DFT results

| Compound | Symmetry | System | Theory | Remark | Heat of formation [eV/atom] |
|---|---|---|---|---|---|
| Ti2IrNiGe2 | Pmn21 | - | DFT (PBEsol) | doubtful: it includes the strain energy of another functional's geometry | -0.67 |
| CaMg5Te6 | Cm | - | PET-OMat-S+D3(BJ) (machine-learned potential) | - | -0.89 |
| Janus SnSSe | - | nanosheet, 1 monolayer | PET-OMat-S+D3(BJ) (machine-learned potential) | - | -0.36 |
| HfPt2Se6 | C2/m | nanosheet, 1 monolayer | PBE+D3(BJ) | - | -0.52 |